Simulation summary

HSE06 run on interstitial H near the monoclinic HfO2(001)/amorphous SiO2 interface, 6.3 Å from interface 1 in a-SiO2, bonded to 1 O for q = +1 and to 1 Si for q = -1 (remark: one site in one model; shallow levels aren't counted; its depth differs with its charge) finished: most stable charge state for EF at the valence band maximum of monoclinic HfO2 = 1 e, q_stable (EF at CBM of m-HfO2) = -1 e